DFT results

- amorphous oxide of In and Zn in the atomic ratio 1:2, O atom (bonded to 2 In and 2 Zn; to 2 In and 1 Zn without the defect; 3.20 Å from the defect) at interstitial H (charge -1; as a hydroxyl; nearest metals Zn at 2.5 Å, Zn at 2.6 Å, Zn at 2.7 Å, Zn at 2.8 Å and Zn at 2.9 Å): LAK on r2SCAN geometries (remark: such values missed their lab check; a learned potential made the glass; it may ionize in a larger cell; metals trap two of the electrons, and in HSE06 such forms are almost never as stable as charge +1; includes a lasting rearrangement of the glass) ¹⁷O C_Q 2.33 MHz